First-principles data

HSE06 + one-dimensional multiphonon theory gives a vanadium-for-Sn substitution in rutile tin dioxide (M_tot = 0 μ_B at q = +1, M_tot = 1 μ_B at q = 0) (remark: other routes probably dominate; such values missed their lab check badly, and real capture can be far faster) a direct NMP hole capture cross section, 300 K, charge state 0 of 7.6e-18 cm², a direct NMP hole capture cross section, 150 K, charge state 0 of 9.4e-18 cm², a direct NMP hole capture cross section, 450 K, charge state 0 of 6.7e-18 cm², a direct multiphonon hole capture coefficient at 300 K for the defect in charge state 0 of 7.5e-11 cm³/s and a thermal activation energy of σp near 300 K, hole capture by the defect in charge state 0 of -0.01 eV.
r2SCAN + transition-state theory with a kT/h prefactor gives V_O near the interfaces of SiO2 on polar-terminated GaN (1.2 Å into the amorphous SiO2 from interface 1, the Ga face, (0001), of GaN against SiO2, total charge 0, reaction: the O vacancy + H2 → 2 H on its cations) (remark: one path at one site in one model; more than one step, with one saddle converged; not checked against measurements) a decadic logarithm of the forward rate constant in 1/s, corrected for zero-point energy, at 125 °C of -8.3, a decadic logarithm of the forward rate constant in 1/s, corrected for zero-point energy, at 400 °C of 0.6, a decadic logarithm of the ZPVE-corrected rate constant of the reverse reaction in s⁻¹ at 125 °C of -18.6 and a decadic logarithm of the ZPVE-corrected rate constant of the reverse reaction in s⁻¹ at 400 °C of -5.5.